{"formula": "α-cristobalite SiO2(101) with 4.9 single Si-OH groups per nm²", "case": "reaction O-SiMe3* + BCl3 → O-BCl2* + SiMe3Cl (inhibitor's displacement; following O-H* + SiMe3(NMe2) → O-SiMe3* + HNMe2; the grafted Si is bonded to one O of the surface), periodic surface cell, 1.63 nm²", "xc": "transition-state theory on rev-vdW-DF2//r2SCAN+rVV10", "remark": "not checked against measurements", "log10[k(300 °C)/s⁻¹], starting from the adsorbed state": -4.8, "log10[k(400 °C)/s⁻¹], starting from the adsorbed state": -2.4}
{"formula": "otherwise H-covered Si(001)-2×1", "case": "reaction AsH2* + H* → AsH* + H2(g) (elimination from an adsorbed fragment; the group's H leaves with the other site's H) at neighbouring atoms of two dimers in one row (Si-AsH2 and Si-H), 2.36 nm² cell", "xc": "transition-state theory on RPBE//r2SCAN+rVV10", "remark": "not checked against measurements; a spin crossing wasn't calculated; its electronic state is in doubt; the saddle may be that of another motion", "log10[k(400 °C)/s⁻¹]": -0.3, "log10[k(600 °C)/s⁻¹]": 3.1, "log10[k(800 °C)/s⁻¹]": 5.3, "log10[k(1000 °C)/s⁻¹]": 6.7}
{"formula": "otherwise clean pseudomorphic Si0.5Ge0.5(001)-2×1 on Si (−2.0% in-plane strain)", "case": "reaction SiCl2* → SiCl* + Cl* (decomposition of an adsorbed fragment; the group's Cl moves to a surface Ge atom that is bonded to its site) bridging neighbouring atoms of two dimers in one row (Si and Si), periodic surface cell, 2.36 nm²", "xc": "transition-state theory on RPBE//r2SCAN+rVV10", "remark": "r2SCAN+rVV10 missed its lab check on barriers; one random arrangement of the alloy; the reference surface relaxed to a lower form", "log10[k(400 °C)/s⁻¹]": 7.8, "log10[k(600 °C)/s⁻¹]": 8.9, "log10[k(800 °C)/s⁻¹]": 9.6, "log10[k(1000 °C)/s⁻¹]": 10.1}